First-principles data

P63/mmc Mg(0001) on Pm-3m PrMg(110) | r2SCAN+rVV10 | work of separation: 1.58 J/m² | shortest distance across: 3.04 Å | contact potential: 0.420 eV
hexagonal PbI₂(0001) [4H polytype] on cubic GaAs(111)A, coincidence cell 3 | r2SCAN+rVV10 | work of separation: 0.228 J/m² | shortest distance across: 3.45 Å | interface dipole: -0.168 eV
tetragonal MoSi₂(001) on rhombohedral AgScO₂(011̄2) | r2SCAN+rVV10 | shortest distance across: 1.70 Å | interface dipole: 1.26 eV
CuScS₂ (P3m1, #156) | r2SCAN meta-GGA | net magnetic moment: 0.00 μB/atom
GaN–In₀.₀₆₂₅Al₀.₃₁₂₅Ga₀.₆₂₅N heterointerface, strained to GaN (101̄0) | HSE06 + spin-orbit coupling (remark: this method failed a lab check: barrier for holes) | hole barrier from the first layer into the second: 0.0650 eV
tetragonal Zr₂Si(001) on rock-salt MgO(100) | r2SCAN+rVV10 | shortest distance across: 2.42 Å | interface dipole: 2.58 eV
half-Heusler NbFeSb(110) on tetragonal CuInSe₂(101), coincidence cell 2 | r2SCAN+rVV10 | work of separation: 1.64 J/m² | shortest distance across: 2.32 Å | interface dipole: -0.849 eV
SrHfO₃(001) (orthorhombic perovskite structure)/Mg(0001) interface | r2SCAN+rVV10 (remark: this method failed a lab check: a work of adhesion's change between two substrates) | work of separation: 0.980 J/m² | work of adhesion (at most twice the metal's surface energy): 0.978 J/m² | contact angle: 61.7 degrees